MgIr2Sn2 (P-3m1), (11-20) surface, 8.9 Å film
functional: r2SCAN+SOC
remark: doubtful: it includes the strain energy of another functional's geometry
surface energy σ: 1.13 J/m2

ordered Sn0.5Ge0.5 (Cm, monoclinic), phosphorus at the germanium position (next to 2 Ge and 2 Sn), 1 in 18
functional: PET-OMAD-S (machine-learned potential)
substitution energy E_sub: 0.25 eV

CdHg2Se3 (Cc, monoclinic), (010) slab, 19.5 Å film
functional: r2SCAN meta-GGA
mean NN distance: 2.632 Å
slab thickness between the outermost nuclei: 17.88 Å
minimum distance between any two atoms: 2.585 Å

SrIr2P2 (P3_2, trigonal), ruthenium at the iridium position (site 1 of 2), 1 in 18
functional: HSE06 hybrid DFT
remark: doubtful: it includes the strain energy of another functional's geometry
substitution energy E_sub: 0.28 eV